Calculated properties

3C-silicon carbide [F-43m, #216], Sb-on-Si substitution (SbSi) by DD-RSH-CAM (remark: a further charge may be stable; this method missed its lab check) -> highest thermodynamically stable charge state 1 e, lowest stable charge state 0.00 e
diamond cubic Si [Fd-3m], Te on Si's site next to interstitial O, charge +1, Cs symmetry, local vibrational mode: the 2nd highest of 2, mostly of atoms other than the defect's O by r²SCAN -> harmonic wavenumber 632 cm⁻¹, harmonic vibrational frequency (64-site supercell, single k-point) 645 cm⁻¹, ω_harm (¹⁶O→¹⁸O at defect O) 630 cm⁻¹
C2H4/Ir(111), surface cell area 1.03 nm² by RPBE//rev-vdW-DF2 (remark: at best metastable in rev-vdW-DF2; a forced packing, past saturation) -> ΔE_ads per adsorbate (mean, 8.7 nm^-2, negative = exothermic) 1.65 eV
a-InGaZnO4 (cooling rate 270 K/ps), O atom (bonded to 4 In and 1 Zn at 2.11 to 2.52 Å), melt-quench model no. 8, without defects by HSE06 on r2SCAN geometries (remark: such values missed their lab check; a learned potential made the glass) -> ¹⁷O quadrupole coupling constant (C_Q) 4.23 MHz
aqueous-phase reaction of Si(OH)F2-OH with HF and H3O⁺ that breaks the Si–O bond, explicit solvation by 3 extra waters, 1 molar etchant in preassociated form, associative channel by ωB97M-V/SMD//B3LYP-D4 (remark: this method missed its lab check; the change with temperature is unreliable) -> activation free energy at 80 °C (largest rise from the reactants or any earlier minimum) 56.2 kJ mol⁻¹, log10(k_Eyring/s⁻¹) per bond at 80 °C with 1 mol/L pre-associated etchant 4.6
Si3N4, recoiling Si atom, β-Si3N4 structure, bonded to 4 N, 182-atom cell at 0 K, kicked about 3° off [11-20], 25° from pointing at a bonded neighbour, on a line that passes 0.7 Å from the N atom 1.6 Å ahead by r2SCAN molecular dynamics (remark: not checked against measurements) -> E_d (any lasting lattice damage) 37.4 eV, E_d (Frenkel defect, not necessarily of the primary knock-on atom) 37.4 eV
monoclinic hafnium oxide [P2_1/c, #14], In-on-Hf substitution (InHf), spin-1 center in the +1 charge state, symmetry close to C1 by HSE (remark: a lower, rearranged state exists) -> spin population summed over all Hf atoms -0.06 electrons, spin population summed over all In atoms 0.00 electrons, spin population summed over all O atoms 2.07 electrons
regular gallium-oxygen bond near the interface of amorphous HfO2 on amorphous InGa3Zn2O8, 2.2 Å into the amorphous InGa3Zn2O8 from interface 1, total charge 0, reaction: Ga-O + HF → Ga-F + H-O by RPBE (remark: one path at one site in one model; the bonds that change differ from those named; an end point may not be fully relaxed; more than one step, with one saddle converged; not checked against measurements) -> saddle-point energy relative to the neutral site and HF at infinite separation 1.67 eV